{"compound": "thermal atomic layer deposition of iridium on the Ir(211) surface from Ir(EtCp)(chd) followed by O3 and then H2", "system": "doses: 10 Pa for 2 s then 100 Pa for 10 s then 100 Pa for 10 s, with 5 s purges, chd: 1,3-cyclohexadiene", "method": "a mean-field microkinetic model on optB88-vdW//rev-vdW-DF2 (worse than guessing on published processes)", "remark": "this model missed its lab check; every site acts as a step edge in the model; the precursor already loosens a ligand as it lands; the model has no sink for the precursor's carbon, so any that stays limits growth; unlimited, CVD-like growth from an endless supply of gas, with solid C favoured; not yet steady", "net Ir growth per cycle (100 °C) [atoms/nm²]": 0.43}